{"compound": "non-crystalline In–Ga–Zn oxide with [In]:[Ga]:[Zn] = 3:1:2", "system": "O atom (bonded to 3 In and 1 Zn; 3.92 Å from the defect) at an O vacancy holding two H (charge 0; as two H on metals; the missing O was bonded to 1 In and 2 Zn; nearest metals Zn at 2.0 Å, In at 2.0 Å, Zn at 2.3 Å, In at 3.2 Å and Ga at 3.5 Å)", "method": "LAK on r2SCAN geometries", "remark": "such values missed their lab check; a learned potential made the glass", "¹⁷O quadrupolar coupling constant C_Q [MHz]": -2.63}
{"compound": "a-InGaO (In:Ga = 2:1)", "system": "O atom (bonded to 4 In at 2.15 to 2.58 Å), pristine structure from quench run 6", "method": "r2SCAN", "remark": "such values missed their lab check; a learned potential made the glass", "¹⁷O quadrupolar coupling constant C_Q [MHz]": 3.64, "electric field gradient asymmetry parameter": 0.43}